1. an O vacancy with added 2 H near the interface of amorphous Al2O3 on β-Ga2O3(-201), 3.1 Å into the amorphous Al2O3 from interface 1: TASK (remark: one site in one model; the passivant doesn't stay bonded at the defect; its depth differs with its charge; the same calculation in HSE06 missed its lab check) ε(+4/+2) − E_VBM(β-Ga2O3) 1.91 eV
2. Sn on Ga's site with added H near the interface of amorphous SiO2 on β-Ga2O3(-201), 2.6 Å into the β-Ga2O3 from interface 1: TASK (remark: one site in one model; includes a wider rearrangement of the stack; the same calculation in HSE06 missed its lab check) ε(+2/0) − E_VBM(β-Ga2O3) 3.05 eV